First-principles data

zinc-blende GaP, vacant Ga site, charge -1, spin 1, about C3v symmetry, nucleus: Ga with 4 P at 2.34 to 2.37 Å, 2.34 Å from the atom with the most spin, mean of 3 alike
functional: DD-PBE0 on HSE06 geometries
remark: the isotropic part lacks core polarization
⁶⁹Ga isotropic hyperfine coupling: -18.4 MHz
⁶⁹Ga anisotropic hyperfine parameter b (A∥ = a + 2b): 0.90 MHz

Ruddlesden–Popper (RP) compound Sr5Ti4O13, stress-free, space group Ccce, the ideal Ruddlesden-Popper cell's axes a ≤ b
functional: DFT-LDA
remark: this method missed its lab check
cell length a: 3.848 Å
lattice constant b: 3.848 Å
c: 35.519 Å
volume per formula unit: 262.95 Å³

the intermediate in the aqueous cleavage of the Si-Cl bond of Si(OSiH3)3-Cl (a cluster model of SiO2 with leftover Cl) by water (helped by HF), 3 further explicit waters, etchant at 1 mol/L, associative path; at this point: adduct
functional: ωB97M-V/SMD//B3LYP-D4
Si-Cl Wiberg bond order (bond to the leaving group): 0.53
IAO charge on the central Si atom: 1.79 e
IAO partial charge of the leaving chlorine atom: -0.54 e

AlPd2 (space group Pnma, No. 62)
functional: rev-vdW-DF2
remark: not checked against measurements; counts from a falsely ferromagnetic state of an element
Gf at 200 °C (harmonic phonon calculation): -0.823 eV/atom
Gf at 300 °C (harmonic phonon calculation): -0.822 eV/atom
Gf at 400 °C (harmonic phonon calculation): -0.822 eV/atom